MgZnO2 (space group Pmc21), La on Zn's site, an ordered alloy
functional: r²SCAN
shortest La–O separation, defect charge +1: 2.26 angstrom
off-center distance of the La dopant, charge state +1: 0.06 angstrom